Calculated properties

Q: What does ωB97M(2)//PBE0-D3(BJ) give for the gas-phase reaction HfF4 + H2S → HfF3(SH) + HF (remark: not checked against measurements)?
A: The ΔH(298 K) of reaction is 88.4 kJ/mol.